r2SCAN+rVV10//PBE0-D3(BJ) predicts that the gas-phase reaction Al(N(CH3)2)(CH3)2 → Al(CH3) + N(CH3)3 (remark: not checked against measurements) has a ΔH_298K of reaction of 279.1 kJ/mol.